Computed values

According to DD-PBE0 on HSE06 geometries, a nitrogen–gallium divacancy in wurtzite gallium nitride (charge -1, spin 1/2, about C1 symmetry, nucleus: Ga with 4 N at 1.93 to 1.95 Å, 1.93 Å from the atom with the most spin) (remark: the isotropic part lacks core polarization) has an isotropic ⁶⁹Ga hyperfine coupling a of -91.0 MHz and an axial ⁶⁹Ga hyperfine coupling b (A∥ = a + 2b) of 3.31 MHz.